{"compound": "9R-BaMnO3", "method": "r²SCAN+U", "thermal-conductivity-weighted median phonon mean free path Λ50 at 300 K (Boltzmann transport, r2SCAN with Hubbard U) [nm]": 37.3, "four-phonon contribution to the total scattering rate of heat-carrying phonons at 300 K (BTE, r2SCAN+U) [%]": 5.6}
{"compound": "monoclinic Ba2V3O9", "space_group": "P2_1, #4", "method": "r²SCAN+U", "thermal-conductivity-weighted median phonon mean free path Λ50 at 300 K (Boltzmann transport, r2SCAN with Hubbard U) [nm]": 4.8, "four-phonon contribution to the total scattering rate of heat-carrying phonons at 300 K (BTE, r2SCAN+U) [%]": 21.2}